Relaxed structures from a DFT study of Ag at the coincidence interface of Cu(111) with W(110)

They can include metastable forms and reference structures, such as a clean host or a free molecule. Learned potentials proposed many of the starting structures, and made any amorphous part.

A periodic cell (AgCu119W64), relaxed in r2SCAN with the first 36 atoms held:
184
Lattice="0 8.7579 0 -12.641 0 0 0 0.7303 21.6054" pbc="T T T"
W -0.008 2.207 18.65
W -1.585 4.397 18.65
W -0.008 6.586 18.65
W -1.585 8.776 18.65
W -6.326 2.131 18.687
W -9.49 2.154 18.694
W -3.163 2.186 18.675
W -7.908 4.32 18.687
W -4.744 4.343 18.694
W -11.07 4.376 18.675
W -9.49 6.533 18.694
W -6.326 6.51 18.687
W -3.163 6.565 18.675
W -7.908 8.699 18.687
W -4.744 8.722 18.694
W -11.07 8.755 18.675
Cu -0.149 0.766 20.852
Cu -2.719 0.875 20.915
Cu -7.755 1.314 20.92
Cu -1.443 2.955 20.852
Cu -11.514 3.065 20.915
Cu -6.479 3.503 20.92
Cu -0.149 5.145 20.852
Cu -2.719 5.254 20.915
Cu -7.755 5.693 20.92
Cu -1.443 7.334 20.852
Cu -11.514 7.444 20.915
Cu -6.479 7.882 20.92
Cu -10.264 1.044 20.977
Cu -5.219 1.21 20.967
Cu -3.969 3.233 20.977
Cu -9.015 3.4 20.967
Cu -10.264 5.423 20.977
Cu -5.219 5.589 20.967
Cu -3.969 7.612 20.977
Cu -9.015 7.779 20.967
Cu -0.163 1.697 1.341
Cu -1.436 3.884 1.339
Cu -0.163 6.075 1.343
Cu -1.436 8.264 1.339
Cu -2.712 1.729 1.372
Cu -10.251 1.796 1.417
Cu -7.743 1.882 1.435
Cu -5.256 1.85 1.435
Cu -11.529 3.922 1.378
Cu -8.989 4.044 1.438
Cu -3.99 3.982 1.413
Cu -6.502 4.073 1.43
Cu -2.711 6.107 1.374
Cu -10.254 6.174 1.42
Cu -5.252 6.229 1.439
Cu -7.742 6.263 1.434
Cu -11.529 8.3 1.377
Cu -8.99 8.421 1.442
Cu -6.501 8.449 1.434
Cu -3.99 8.36 1.413
Cu -11.545 1.033 3.425
Cu -1.435 1.014 3.401
Cu -2.703 3.219 3.424
Cu -0.171 3.204 3.405
Cu -11.549 5.412 3.435
Cu -1.435 5.385 3.404
Cu -2.702 7.596 3.423
Cu -0.172 7.581 3.404
Cu -9.014 1.084 3.501
Cu -6.498 1.095 3.51
Cu -3.974 1.057 3.456
Cu -10.276 3.253 3.463
Cu -7.754 3.287 3.507
Cu -5.241 3.275 3.489
Cu -3.969 5.435 3.467
Cu -9.013 5.466 3.498
Cu -6.498 5.476 3.508
Cu -10.281 7.628 3.472
Cu -5.235 7.649 3.498
Cu -7.753 7.665 3.513
Cu -10.295 0.314 5.53
Cu -2.694 0.286 5.472
Cu -0.172 0.272 5.462
Cu -11.549 2.482 5.482
Cu -3.966 2.505 5.5
Cu -1.431 2.465 5.468
Cu -0.175 4.647 5.487
Cu -10.291 4.698 5.525
Cu -2.689 4.657 5.495
Cu -1.431 6.819 5.458
Cu -11.562 6.857 5.504
Cu -3.949 6.878 5.525
Cu -5.221 0.337 5.554
Cu -7.756 0.357 5.578
Cu -9.022 2.534 5.555
Cu -6.495 2.548 5.567
Cu -7.757 4.739 5.572
Cu -5.225 4.721 5.551
Cu -9.025 6.912 5.561
Cu -6.49 6.925 5.575
Cu -2.709 1.725 7.51
Cu -0.16 1.696 7.516
Cu -1.432 8.198 7.478
Cu -10.302 1.775 7.573
Cu -5.23 1.827 7.593
Cu -7.762 1.873 7.63
Cu -11.565 3.904 7.557
Cu -3.95 3.947 7.567
Cu -1.429 3.858 7.582
Cu -9.032 4.03 7.607
Cu -6.494 4.061 7.629
Cu -0.184 6.044 7.579
Cu -2.68 6.065 7.567
Cu -10.313 6.154 7.58
Cu -5.214 6.207 7.607
Cu -7.761 6.251 7.635
Cu -11.586 8.282 7.574
Cu -3.931 8.328 7.582
Cu -9.037 8.404 7.612
Cu -6.49 8.434 7.635
Ag -1.449 0.779 9.629
Cu -4.044 1.048 9.623
Cu -10.254 3.251 9.628
Cu -4.006 5.377 9.628
Cu -10.269 7.629 9.63
Cu -11.467 0.917 9.651
Cu -9.01 1.229 9.68
Cu -6.508 1.314 9.727
Cu -0.119 3.029 9.689
Cu -2.759 3.092 9.659
Cu -5.254 3.378 9.662
Cu -7.764 3.524 9.739
Cu -1.451 5.159 9.716
Cu -11.504 5.266 9.65
Cu -9.023 5.61 9.682
Cu -6.493 5.698 9.73
Cu -0.123 7.309 9.723
Cu -2.766 7.373 9.677
Cu -5.236 7.763 9.667
Cu -7.763 7.894 9.738
W -11.05 2.181 11.917
W -4.727 2.157 11.926
W -9.468 4.337 11.93
W -6.307 4.322 11.949
W -12.628 4.396 11.93
W -3.145 4.379 11.925
W -4.726 6.534 11.925
W -11.045 6.556 11.917
W -1.565 6.588 11.939
W -9.467 8.717 11.928
W -6.309 8.701 11.948
W -3.158 8.752 11.933
W -7.888 2.13 11.953
W -1.565 2.224 11.961
W -7.888 6.508 11.953
W -12.612 8.764 11.953
W -12.633 2.191 14.171
W -9.475 2.16 14.177
W -6.314 2.15 14.183
W -3.156 2.18 14.171
W -7.895 4.338 14.185
W -11.053 4.367 14.17
W -4.735 4.353 14.176
W -1.575 4.383 14.173
W -9.474 6.54 14.178
W -6.314 6.529 14.183
W -12.633 6.566 14.171
W -3.156 6.557 14.172
W -11.051 8.745 14.172
W -7.895 8.717 14.184
W -4.736 8.731 14.176
W -1.575 8.757 14.172
W -7.9 2.15 16.447
W -11.057 2.178 16.433
W -4.74 2.163 16.443
W -1.58 2.191 16.426
W -6.319 4.34 16.447
W -12.638 4.379 16.425
W -9.479 4.351 16.442
W -3.162 4.369 16.434
W -7.9 6.529 16.447
W -4.74 6.542 16.443
W -11.057 6.557 16.433
W -1.58 6.57 16.426
W -9.479 8.73 16.443
W -6.319 8.719 16.447
W -3.161 8.748 16.433
W -12.638 8.758 16.425

A slab (AgCu119W64), relaxed in r2SCAN with the first 36 atoms held:
184
Lattice="0 8.7579 0 -12.641 0 0 0 0 32.29" pbc="T T F"
W -1.585 0.018 13.183
W -6.325 2.131 13.22
W -9.49 2.154 13.227
W -3.163 2.186 13.208
W -0.008 2.207 13.183
W -7.908 4.32 13.22
W -4.744 4.343 13.227
W -11.07 4.376 13.208
W -1.585 4.397 13.183
W -9.49 6.533 13.227
W -6.325 6.51 13.22
W -3.163 6.565 13.208
W -0.008 6.586 13.183
W -7.908 8.699 13.22
W -4.744 8.722 13.227
W -11.07 8.755 13.208
Cu -0.149 0.766 15.385
Cu -2.719 0.875 15.448
Cu -1.443 2.955 15.385
Cu -11.514 3.065 15.448
Cu -0.149 5.145 15.385
Cu -2.719 5.254 15.448
Cu -1.443 7.334 15.385
Cu -11.514 7.444 15.448
Cu -10.264 1.044 15.509
Cu -5.218 1.21 15.499
Cu -7.754 1.314 15.452
Cu -3.969 3.233 15.509
Cu -9.015 3.4 15.499
Cu -6.479 3.503 15.452
Cu -10.264 5.423 15.509
Cu -5.218 5.589 15.499
Cu -7.754 5.693 15.452
Cu -3.969 7.612 15.509
Cu -9.015 7.779 15.499
Cu -6.479 7.882 15.452
W -11.064 2.173 6.499
W -7.906 2.168 6.505
W -4.749 2.17 6.504
W -1.587 2.175 6.496
W -9.485 4.359 6.503
W -6.328 4.357 6.505
W -3.169 4.363 6.5
W -0.005 4.365 6.496
W -7.906 6.547 6.505
W -4.749 6.549 6.504
W -11.064 6.552 6.499
W -1.587 6.554 6.496
W -9.485 8.739 6.503
W -6.328 8.736 6.505
W -3.169 8.742 6.5
W -0.005 8.744 6.496
W -9.485 2.17 8.698
W -6.327 2.167 8.701
W -3.168 2.174 8.693
W -0.006 2.177 8.687
W -11.066 4.363 8.693
W -7.906 4.356 8.701
W -4.748 4.359 8.698
W -1.587 4.366 8.687
W -9.485 6.548 8.698
W -6.327 6.545 8.701
W -3.168 6.553 8.693
W -0.006 6.556 8.687
W -11.066 8.742 8.693
W -7.906 8.735 8.701
W -4.748 8.738 8.698
W -1.587 8.745 8.687
W -11.065 2.177 10.961
W -7.907 2.155 10.973
W -4.748 2.165 10.97
W -1.587 2.186 10.951
W -6.327 4.345 10.973
W -9.486 4.354 10.97
W -3.169 4.367 10.961
W -0.005 4.376 10.951
W -7.907 6.534 10.973
W -4.748 6.544 10.97
W -11.065 6.556 10.961
W -1.588 6.565 10.951
W -9.486 8.733 10.97
W -6.327 8.724 10.973
W -3.169 8.746 10.961
W -0.005 8.755 10.951
Cu -1.431 0.248 17.492
Cu -11.527 0.281 17.523
Cu -0.16 2.437 17.492
Cu -2.706 2.47 17.524
Cu -1.432 4.627 17.492
Cu -11.526 4.66 17.523
Cu -2.705 6.849 17.523
Cu -0.16 6.816 17.491
Cu -3.982 0.34 17.56
Cu -8.985 0.396 17.577
Cu -6.494 0.426 17.571
Cu -10.248 2.53 17.559
Cu -7.736 2.614 17.57
Cu -5.246 2.584 17.579
Cu -3.983 4.718 17.56
Cu -8.984 4.775 17.577
Cu -6.494 4.804 17.57
Cu -10.249 6.91 17.558
Cu -7.736 6.995 17.569
Cu -5.246 6.964 17.578
Cu -11.534 1.777 19.583
Cu -8.999 1.817 19.64
Cu -3.965 1.797 19.616
Cu -1.427 1.762 19.566
Cu -10.264 3.988 19.613
Cu -7.74 4.014 19.647
Cu -5.23 4.005 19.638
Cu -2.697 3.965 19.583
Cu -0.162 3.952 19.564
Cu -1.427 6.141 19.564
Cu -11.534 6.156 19.581
Cu -9 6.197 19.635
Cu -6.487 6.206 19.645
Cu -3.964 6.177 19.611
Cu -2.695 8.345 19.583
Cu -0.162 8.331 19.564
Cu -10.266 8.368 19.612
Cu -7.741 8.396 19.648
Cu -5.229 8.387 19.639
Cu -6.487 1.825 19.652
Cu -0.162 1.048 21.637
Cu -11.539 3.246 21.649
Cu -1.427 3.238 21.634
Cu -2.691 5.434 21.647
Cu -0.162 5.428 21.635
Cu -1.426 7.616 21.636
Cu -10.274 1.066 21.676
Cu -7.745 1.078 21.721
Cu -5.222 1.074 21.708
Cu -2.691 1.054 21.651
Cu -9.007 3.263 21.698
Cu -6.484 3.264 21.719
Cu -3.958 3.253 21.675
Cu -10.274 5.447 21.672
Cu -7.745 5.457 21.704
Cu -5.221 5.452 21.692
Cu -11.54 7.625 21.651
Cu -9.01 7.645 21.696
Cu -6.484 7.649 21.711
Cu -3.955 7.634 21.673
Cu -11.542 0.323 23.711
Cu -3.95 0.325 23.736
Cu -1.422 0.318 23.698
Cu -10.281 2.518 23.727
Cu -2.682 2.51 23.707
Cu -0.162 2.509 23.694
Cu -11.542 4.703 23.707
Cu -9.017 4.711 23.741
Cu -3.946 4.705 23.723
Cu -1.422 4.698 23.695
Cu -10.28 6.898 23.727
Cu -5.214 6.893 23.744
Cu -2.683 6.89 23.707
Cu -0.162 6.887 23.698
Cu -9.013 0.331 23.756
Cu -6.481 0.329 23.784
Cu -7.749 2.522 23.782
Cu -5.213 2.519 23.771
Cu -6.481 4.708 23.761
Cu -7.749 6.896 23.755
Cu -1.403 1.776 25.747
Cu -0.16 3.968 25.746
Cu -1.412 6.154 25.747
Cu -0.16 8.342 25.75
Cu -11.558 1.78 25.758
Cu -9.079 1.786 25.795
Cu -3.877 1.781 25.777
Cu -10.295 3.977 25.771
Cu -7.781 4.032 25.799
Cu -5.173 4.029 25.79
Cu -2.664 3.971 25.753
Cu -11.548 6.157 25.758
Cu -9.038 6.166 25.786
Cu -6.477 6.17 25.794
Cu -3.918 6.162 25.769
Cu -10.298 8.348 25.777
Cu -7.784 8.306 25.803
Cu -5.17 8.304 25.793
Cu -2.661 8.342 25.759
Ag -6.476 1.789 26.099

A slab (AgCu120W64), relaxed in r2SCAN with the first 36 atoms held:
185
Lattice="0 8.7579 0 -12.641 0 0 0 0 32.29" pbc="T T F"
W -1.585 0.018 13.183
W -6.325 2.131 13.22
W -9.49 2.154 13.227
W -3.163 2.186 13.208
W -0.008 2.207 13.183
W -7.908 4.32 13.22
W -4.744 4.343 13.227
W -11.07 4.376 13.208
W -1.585 4.397 13.183
W -9.49 6.533 13.227
W -6.325 6.51 13.22
W -3.163 6.565 13.208
W -0.008 6.586 13.183
W -7.908 8.699 13.22
W -4.744 8.722 13.227
W -11.07 8.755 13.208
Cu -0.149 0.766 15.385
Cu -2.719 0.875 15.448
Cu -1.443 2.955 15.385
Cu -11.514 3.065 15.448
Cu -0.149 5.145 15.385
Cu -2.719 5.254 15.448
Cu -1.443 7.334 15.385
Cu -11.514 7.444 15.448
Cu -10.264 1.044 15.509
Cu -5.218 1.21 15.499
Cu -7.754 1.314 15.452
Cu -3.969 3.233 15.509
Cu -9.015 3.4 15.499
Cu -6.479 3.503 15.452
Cu -10.264 5.423 15.509
Cu -5.218 5.589 15.499
Cu -7.754 5.693 15.452
Cu -3.969 7.612 15.509
Cu -9.015 7.779 15.499
Cu -6.479 7.882 15.452
Ag -0.002 2.177 4.284
W -11.029 2.17 6.502
W -7.906 2.164 6.516
W -4.749 2.168 6.514
W -1.623 2.172 6.499
W -9.483 4.361 6.499
W -6.328 4.355 6.506
W -3.171 4.364 6.496
W -0.005 4.361 6.455
W -11.07 6.549 6.49
W -7.909 6.543 6.504
W -4.746 6.547 6.502
W -1.582 6.552 6.487
W -9.483 8.731 6.5
W -6.328 8.732 6.506
W -3.171 8.734 6.495
W -0.005 8.742 6.455
W -9.474 2.167 8.715
W -6.327 2.164 8.707
W -3.18 2.171 8.709
W -0.006 2.175 8.678
W -11.066 4.362 8.687
W -7.904 4.356 8.705
W -4.75 4.359 8.702
W -1.587 4.365 8.682
W -9.488 6.546 8.699
W -6.327 6.543 8.703
W -3.166 6.55 8.693
W -0.006 6.554 8.676
W -11.066 8.739 8.687
W -7.904 8.73 8.704
W -4.75 8.733 8.702
W -1.587 8.742 8.682
W -0.005 4.375 10.947
W -1.586 6.564 10.949
W -0.005 8.753 10.947
W -11.066 2.176 10.96
W -7.908 2.154 10.976
W -4.747 2.164 10.973
W -1.586 2.185 10.95
W -6.327 4.345 10.976
W -9.488 4.354 10.971
W -3.167 4.367 10.961
W -7.909 6.533 10.974
W -4.746 6.543 10.971
W -11.067 6.555 10.958
W -9.488 8.731 10.971
W -6.327 8.722 10.976
W -3.167 8.743 10.962
Cu -11.528 0.283 17.525
Cu -1.431 0.25 17.494
Cu -0.16 2.44 17.494
Cu -2.704 2.471 17.525
Cu -1.431 4.629 17.494
Cu -11.527 4.662 17.525
Cu -0.16 6.819 17.494
Cu -2.704 6.85 17.525
Cu -3.981 0.34 17.56
Cu -8.986 0.397 17.577
Cu -6.494 0.425 17.568
Cu -10.25 2.532 17.559
Cu -7.737 2.615 17.568
Cu -5.245 2.585 17.577
Cu -3.981 4.719 17.56
Cu -8.986 4.776 17.577
Cu -6.494 4.804 17.568
Cu -10.25 6.911 17.559
Cu -7.737 6.994 17.568
Cu -5.245 6.964 17.578
Cu -11.535 1.779 19.586
Cu -9.001 1.818 19.637
Cu -6.487 1.825 19.643
Cu -3.963 1.799 19.613
Cu -1.427 1.764 19.569
Cu -10.267 3.99 19.614
Cu -7.742 4.015 19.644
Cu -5.228 4.006 19.635
Cu -2.694 3.967 19.585
Cu -0.162 3.954 19.569
Cu -1.427 6.143 19.569
Cu -11.535 6.158 19.586
Cu -9.001 6.197 19.636
Cu -6.487 6.204 19.643
Cu -3.963 6.177 19.613
Cu -2.694 8.346 19.585
Cu -0.162 8.333 19.569
Cu -10.267 8.369 19.614
Cu -7.742 8.394 19.643
Cu -5.228 8.385 19.635
Cu -0.162 1.049 21.643
Cu -1.426 3.238 21.642
Cu -0.162 5.428 21.643
Cu -1.426 7.617 21.642
Cu -10.275 1.068 21.678
Cu -7.747 1.079 21.706
Cu -5.22 1.075 21.693
Cu -2.69 1.056 21.654
Cu -11.54 3.246 21.657
Cu -9.011 3.266 21.696
Cu -6.484 3.268 21.705
Cu -3.955 3.256 21.674
Cu -10.275 5.447 21.678
Cu -2.69 5.435 21.654
Cu -7.747 5.458 21.706
Cu -5.22 5.454 21.693
Cu -11.54 7.625 21.657
Cu -9.01 7.645 21.696
Cu -6.484 7.647 21.705
Cu -3.955 7.635 21.674
Cu -11.54 0.321 23.717
Cu -9.011 0.333 23.75
Cu -3.951 0.327 23.731
Cu -1.424 0.317 23.704
Cu -10.276 2.517 23.734
Cu -5.216 2.521 23.747
Cu -2.687 2.51 23.715
Cu -0.162 2.506 23.706
Cu -11.54 4.7 23.717
Cu -9.012 4.712 23.75
Cu -3.952 4.706 23.731
Cu -1.424 4.696 23.705
Cu -10.276 6.896 23.734
Cu -5.216 6.9 23.748
Cu -2.687 6.889 23.715
Cu -0.162 6.886 23.705
Cu -6.481 0.335 23.757
Cu -7.747 2.524 23.758
Cu -6.481 4.713 23.757
Cu -7.747 6.903 23.758
Cu -11.54 1.78 25.763
Cu -9.012 1.788 25.79
Cu -6.477 1.79 25.795
Cu -3.944 1.783 25.773
Cu -1.421 1.776 25.752
Cu -10.277 3.973 25.777
Cu -7.745 3.979 25.796
Cu -5.21 3.977 25.786
Cu -2.682 3.968 25.759
Cu -0.16 3.966 25.753
Cu -11.54 6.159 25.762
Cu -9.012 6.167 25.79
Cu -6.477 6.169 25.795
Cu -3.945 6.162 25.773
Cu -1.421 6.155 25.752
Cu -2.682 8.348 25.76
Cu -0.16 8.345 25.753
Cu -10.277 8.353 25.777
Cu -7.745 8.358 25.796
Cu -5.21 8.356 25.787

A slab (AgCu120W64), relaxed in r2SCAN with the first 36 atoms held:
185
Lattice="0 8.7579 0 -12.641 0 0 0 0 32.29" pbc="T T F"
W -1.585 0.018 13.183
W -6.325 2.131 13.22
W -9.49 2.154 13.227
W -3.163 2.186 13.208
W -0.008 2.207 13.183
W -7.908 4.32 13.22
W -4.744 4.343 13.227
W -11.07 4.376 13.208
W -1.585 4.397 13.183
W -9.49 6.533 13.227
W -6.325 6.51 13.22
W -3.163 6.565 13.208
W -0.008 6.586 13.183
W -7.908 8.699 13.22
W -4.744 8.722 13.227
W -11.07 8.755 13.208
Cu -0.149 0.766 15.385
Cu -2.719 0.875 15.448
Cu -1.443 2.955 15.385
Cu -11.514 3.065 15.448
Cu -0.149 5.145 15.385
Cu -2.719 5.254 15.448
Cu -1.443 7.334 15.385
Cu -11.514 7.444 15.448
Cu -10.264 1.044 15.509
Cu -5.218 1.21 15.499
Cu -7.754 1.314 15.452
Cu -3.969 3.233 15.509
Cu -9.015 3.4 15.499
Cu -6.479 3.503 15.452
Cu -10.264 5.423 15.509
Cu -5.218 5.589 15.499
Cu -7.754 5.693 15.452
Cu -3.969 7.612 15.509
Cu -9.015 7.779 15.499
Cu -6.479 7.882 15.452
W -11.065 2.173 6.499
W -7.906 2.167 6.505
W -4.749 2.17 6.503
W -1.587 2.175 6.495
W -9.485 4.359 6.503
W -6.328 4.357 6.505
W -3.169 4.362 6.499
W -0.005 4.364 6.496
W -7.906 6.546 6.505
W -4.749 6.549 6.503
W -11.064 6.552 6.499
W -1.588 6.554 6.496
W -9.485 8.738 6.503
W -6.328 8.736 6.505
W -3.169 8.741 6.499
W -0.005 8.743 6.496
W -9.486 2.169 8.698
W -6.327 2.166 8.701
W -3.168 2.173 8.692
W -0.006 2.176 8.687
W -11.066 4.363 8.692
W -7.906 4.356 8.701
W -4.748 4.359 8.698
W -1.587 4.366 8.687
W -9.486 6.548 8.698
W -6.327 6.545 8.701
W -3.168 6.552 8.692
W -0.006 6.556 8.687
W -11.066 8.742 8.692
W -7.906 8.735 8.7
W -4.748 8.738 8.698
W -1.587 8.745 8.687
W -11.065 2.177 10.96
W -7.907 2.155 10.973
W -4.748 2.165 10.97
W -1.588 2.186 10.951
W -6.327 4.345 10.973
W -9.486 4.354 10.97
W -3.169 4.366 10.961
W -0.005 4.375 10.951
W -7.907 6.534 10.973
W -4.747 6.544 10.97
W -11.065 6.556 10.961
W -1.588 6.565 10.951
W -9.486 8.733 10.97
W -6.327 8.723 10.973
W -3.169 8.746 10.96
W -0.005 8.755 10.951
Cu -1.432 0.248 17.491
Cu -11.527 0.281 17.521
Cu -0.16 2.44 17.492
Cu -2.706 2.472 17.523
Cu -1.432 4.628 17.493
Cu -11.527 4.66 17.523
Cu -2.705 6.848 17.525
Cu -0.16 6.816 17.493
Cu -3.983 0.34 17.559
Cu -8.985 0.396 17.576
Cu -6.494 0.424 17.572
Cu -10.248 2.532 17.558
Cu -7.736 2.614 17.569
Cu -5.247 2.584 17.578
Cu -3.983 4.72 17.56
Cu -8.986 4.776 17.577
Cu -6.494 4.804 17.572
Cu -10.25 6.909 17.56
Cu -7.738 6.993 17.571
Cu -5.245 6.963 17.58
Cu -11.534 1.779 19.578
Cu -9 1.819 19.634
Cu -6.488 1.823 19.65
Cu -3.965 1.799 19.611
Cu -1.429 1.763 19.56
Cu -10.266 3.991 19.614
Cu -7.743 4.014 19.646
Cu -5.228 4.006 19.638
Cu -2.696 3.968 19.585
Cu -0.162 3.954 19.567
Cu -1.427 6.138 19.569
Cu -11.537 6.154 19.586
Cu -9.004 6.197 19.642
Cu -6.488 6.204 19.645
Cu -3.961 6.177 19.618
Cu -2.695 8.345 19.581
Cu -0.162 8.329 19.561
Cu -10.267 8.368 19.611
Cu -7.744 8.393 19.648
Cu -5.227 8.384 19.64
Cu -0.163 1.047 21.623
Cu -2.693 1.055 21.646
Cu -11.539 3.246 21.649
Cu -1.429 3.237 21.634
Cu -11.542 7.621 21.649
Cu -1.426 7.613 21.634
Cu -10.274 1.068 21.669
Cu -7.751 1.078 21.713
Cu -5.218 1.074 21.7
Cu -9.013 3.265 21.7
Cu -6.485 3.268 21.707
Cu -3.954 3.255 21.677
Cu -10.28 5.446 21.688
Cu -2.688 5.434 21.663
Cu -0.163 5.424 21.651
Cu -7.749 5.459 21.707
Cu -5.22 5.455 21.694
Cu -9.016 7.646 21.703
Cu -6.485 7.647 21.708
Cu -3.951 7.635 21.681
Cu -11.543 0.321 23.697
Cu -3.944 0.327 23.743
Cu -1.423 0.315 23.685
Cu -10.281 2.514 23.734
Cu -5.217 2.523 23.749
Cu -2.686 2.507 23.713
Cu -0.163 2.501 23.686
Cu -11.544 4.69 23.727
Cu -3.952 4.708 23.733
Cu -1.422 4.686 23.714
Cu -10.285 6.901 23.745
Cu -5.216 6.903 23.749
Cu -2.681 6.893 23.726
Cu -0.163 6.885 23.705
Cu -9.022 0.334 23.761
Cu -6.483 0.335 23.761
Cu -7.749 2.526 23.76
Cu -9.014 4.715 23.752
Cu -6.483 4.716 23.756
Cu -7.751 6.906 23.76
Cu -1.447 1.788 25.737
Cu -0.161 8.312 25.737
Cu -11.518 1.791 25.751
Cu -9.004 1.791 25.795
Cu -6.478 1.792 25.796
Cu -3.955 1.787 25.778
Cu -10.27 3.977 25.782
Cu -7.744 3.984 25.797
Cu -5.214 3.982 25.787
Cu -2.692 3.972 25.763
Cu -0.162 3.953 25.774
Cu -11.54 6.145 25.769
Cu -1.423 6.142 25.757
Cu -9.013 6.171 25.794
Cu -6.478 6.173 25.793
Cu -3.946 6.166 25.776
Cu -10.286 8.355 25.801
Cu -7.747 8.361 25.8
Cu -5.21 8.358 25.79
Cu -2.675 8.351 25.783
Ag -0.174 1.032 27.811

A slab (AgCu119W64), relaxed in r2SCAN with the first 36 atoms held:
184
Lattice="0 8.7579 0 -12.641 0 0 0 0 32.29" pbc="T T F"
W -1.585 0.018 13.183
W -6.325 2.131 13.22
W -9.49 2.154 13.227
W -3.163 2.186 13.208
W -0.008 2.207 13.183
W -7.908 4.32 13.22
W -4.744 4.343 13.227
W -11.07 4.376 13.208
W -1.585 4.397 13.183
W -9.49 6.533 13.227
W -6.325 6.51 13.22
W -3.163 6.565 13.208
W -0.008 6.586 13.183
W -7.908 8.699 13.22
W -4.744 8.722 13.227
W -11.07 8.755 13.208
Cu -0.149 0.766 15.385
Cu -2.719 0.875 15.448
Cu -1.443 2.955 15.385
Cu -11.514 3.065 15.448
Cu -0.149 5.145 15.385
Cu -2.719 5.254 15.448
Cu -1.443 7.334 15.385
Cu -11.514 7.444 15.448
Cu -10.264 1.044 15.509
Cu -5.218 1.21 15.499
Cu -7.754 1.314 15.452
Cu -3.969 3.233 15.509
Cu -9.015 3.4 15.499
Cu -6.479 3.503 15.452
Cu -10.264 5.423 15.509
Cu -5.218 5.589 15.499
Cu -7.754 5.693 15.452
Cu -3.969 7.612 15.509
Cu -9.015 7.779 15.499
Cu -6.479 7.882 15.452
W -11.064 2.171 6.499
W -7.906 2.165 6.505
W -4.749 2.168 6.503
W -1.587 2.173 6.496
W -9.484 4.357 6.503
W -6.328 4.355 6.505
W -3.169 4.36 6.5
W -0.004 4.362 6.496
W -11.064 6.55 6.499
W -7.906 6.544 6.505
W -4.748 6.547 6.503
W -1.587 6.552 6.496
W -9.484 8.736 6.503
W -6.328 8.734 6.505
W -3.168 8.739 6.499
W -0.004 8.741 6.496
W -9.485 2.168 8.698
W -6.327 2.165 8.701
W -3.168 2.172 8.693
W -0.005 2.175 8.687
W -11.065 4.361 8.693
W -7.906 4.354 8.701
W -4.748 4.357 8.698
W -1.587 4.364 8.687
W -9.485 6.547 8.698
W -6.327 6.544 8.701
W -3.168 6.551 8.693
W -0.006 6.554 8.687
W -11.065 8.74 8.693
W -7.906 8.733 8.701
W -4.748 8.736 8.698
W -1.587 8.743 8.687
W -11.065 2.176 10.961
W -7.907 2.154 10.973
W -4.747 2.164 10.97
W -1.587 2.185 10.951
W -6.327 4.344 10.973
W -9.486 4.353 10.97
W -3.169 4.366 10.961
W -0.005 4.375 10.951
W -7.907 6.533 10.973
W -4.747 6.543 10.97
W -11.065 6.556 10.961
W -1.587 6.564 10.951
W -9.486 8.732 10.97
W -6.327 8.723 10.973
W -3.169 8.745 10.961
W -0.005 8.754 10.951
Cu -11.528 0.286 17.525
Cu -1.431 0.253 17.494
Cu -0.161 2.442 17.496
Cu -2.706 2.472 17.527
Cu -1.431 4.63 17.497
Cu -11.527 4.663 17.527
Cu -0.16 6.821 17.494
Cu -2.703 6.853 17.523
Cu -3.982 0.341 17.562
Cu -8.986 0.397 17.58
Cu -6.494 0.422 17.567
Cu -10.249 2.533 17.562
Cu -7.737 2.614 17.567
Cu -5.245 2.583 17.576
Cu -3.981 4.719 17.559
Cu -8.987 4.775 17.576
Cu -6.494 4.803 17.566
Cu -10.252 6.913 17.558
Cu -7.738 6.994 17.566
Cu -5.245 6.964 17.576
Cu -11.535 1.784 19.589
Cu -9.001 1.819 19.643
Cu -6.488 1.814 19.636
Cu -3.965 1.799 19.619
Cu -1.427 1.768 19.572
Cu -10.266 3.991 19.62
Cu -7.745 4.013 19.639
Cu -5.227 4.004 19.631
Cu -2.696 3.968 19.59
Cu -0.162 3.957 19.573
Cu -1.426 6.147 19.568
Cu -11.537 6.162 19.586
Cu -9.01 6.201 19.629
Cu -6.489 6.203 19.637
Cu -3.956 6.181 19.605
Cu -0.162 8.338 19.568
Cu -10.269 8.374 19.615
Cu -7.743 8.389 19.648
Cu -5.229 8.381 19.639
Cu -2.693 8.351 19.586
Cu -0.163 1.054 21.647
Cu -1.426 3.242 21.648
Cu -0.163 5.433 21.644
Cu -1.424 7.623 21.643
Cu -10.279 1.073 21.683
Cu -7.75 1.068 21.712
Cu -5.217 1.064 21.7
Cu -2.687 1.061 21.659
Cu -11.541 3.25 21.663
Cu -6.484 3.234 21.674
Cu -9.009 3.267 21.711
Cu -3.957 3.257 21.688
Cu -10.286 5.45 21.68
Cu -2.681 5.438 21.656
Cu -7.776 5.472 21.675
Cu -5.192 5.468 21.663
Cu -11.544 7.631 21.658
Cu -9.021 7.65 21.698
Cu -6.484 7.639 21.716
Cu -3.945 7.64 21.675
Cu -11.546 0.321 23.724
Cu -3.931 0.33 23.744
Cu -1.418 0.316 23.712
Cu -10.292 2.515 23.748
Cu -2.671 2.507 23.729
Cu -0.161 2.503 23.715
Cu -11.554 4.699 23.726
Cu -1.41 4.694 23.713
Cu -10.29 6.9 23.741
Cu -2.674 6.892 23.721
Cu -0.162 6.886 23.71
Cu -9.032 0.336 23.762
Cu -6.481 0.339 23.772
Cu -7.782 2.48 23.783
Cu -5.181 2.478 23.771
Cu -9.073 4.711 23.77
Ag -6.481 4.715 23.803
Cu -3.89 4.705 23.751
Cu -7.777 6.955 23.777
Cu -5.185 6.952 23.766
Cu -11.545 1.77 25.779
Cu -9.028 1.784 25.821
Cu -6.476 1.805 25.817
Cu -3.928 1.78 25.804
Cu -1.415 1.767 25.768
Cu -10.292 3.968 25.806
Cu -2.666 3.963 25.787
Cu -0.159 3.958 25.769
Cu -1.419 6.15 25.761
Cu -11.541 6.153 25.772
Cu -9.01 6.168 25.807
Cu -3.946 6.163 25.79
Cu -10.282 8.347 25.79
Cu -2.676 8.341 25.772
Cu -0.16 8.336 25.764
Cu -7.749 8.378 25.82
Cu -5.204 8.376 25.811
Cu -7.786 3.962 25.907
Cu -5.167 3.959 25.898
Cu -6.476 6.222 25.902
